Simulation summary

hexagonal Cs2Co2O5 [P63] / r2SCAN+U / E_form: -1.20 eV/atom
cubic Ba2GdBiO6 [Fm-3m] / r²SCAN / E_form: -2.62 eV/atom
monoclinic Ag2F5 [C2/m] / r2SCANh / E_form: -1.21 eV/atom
cubic NbNiSn [F-43m] / r²SCAN / E_form: -0.19 eV/atom